DFT results

## hydroxylated α-cristobalite SiO2(101) (single silanols, 4.9 OH/nm²), band of the antisymmetric Si-O stretch of O bonded to two Si (one mode per cell) at the reacting site before the step O-SiMe3* + Al2Me6 → O-Al2Me5* + SiMe4 (earlier: SiMe3(NMe2) binds at O-H and loses NMe2 as HNMe2), supercell cross-section 1.6 nm²
r²SCAN+rVV10 results
average interatomic distance in the bonds that stretch: 1.626 Å
Cartesian interatomic force constant along the bond: 25.6 eV/Å²